[LDA] PbZnS2 (space group P3m1), neutral Pb vacancy (4-fold site), 32-atom cell (remark: doubtful): total magnetic moment per cell = 0.444 μ_B, largest local spin magnetic moment μ_spin = 0.148 μ_B
[HSE06] ZnCd2Mg3S6 (space group P3m1), neutral interstitial hydrogen (H_i), calculated in a cell of 48 atoms (remark: doubtful): total magnetic moment per cell = 0.500 μ_B, largest local spin magnetic moment μ_spin = 0.106 μ_B
[GAM] c-Zr3N4 (space group I-43d), Mn substituting for Zr, 1 in 12 (remark: doubtful: the moment doesn't fit the electron count, so bands are partly filled on this k-mesh): total magnetic moment per cell = 3.371 μ_B, largest local spin magnetic moment μ_spin = 3.786 μ_B
[r²SCAN] cesium manganese tribromide (space group P6_3/mmc), neutral bromine vacancy (V_Br), calculated in a cell of 30 atoms (remark: not the ground state): total magnetic moment per cell = 29 μ_B, largest local spin magnetic moment μ_spin = 4.491 μ_B
[r2SCAN+rVV10] Cu2SiS3 (space group Cmc21), Co substituting for Si, 25% Co (remark: doubtful: the moment doesn't fit the electron count, so bands are partly filled on this k-mesh): total magnetic moment per cell = 1.781 μ_B, largest local spin magnetic moment μ_spin = 1.985 μ_B
[r²SCAN] zircon-type lutetium orthovanadate, tungsten substitutional on lutetium (W_Lu), 16.7% W doping: total magnetic moment per cell = 3 μ_B, largest local spin magnetic moment μ_spin = 0.726 μ_B
[mBEEF] Al2Ru (space group I4/mmm), hafnium substitutional on ruthenium (Hf_Ru), 1/9 substitution (remark: doubtful: the moment doesn't fit the electron count, so bands are partly filled on this k-mesh): total magnetic moment per cell = 2.362 μ_B, largest local spin magnetic moment μ_spin = 0.764 μ_B
[LDA] ordered Cd0.2Zn0.8O (space group Imm2), arsenic substitutional on oxygen (As_O) (next to 2 Cd and 2 Zn), 1/15 substitution (remark: doubtful): total magnetic moment per cell = 0.002 μ_B, largest local spin magnetic moment μ_spin = 0.000 μ_B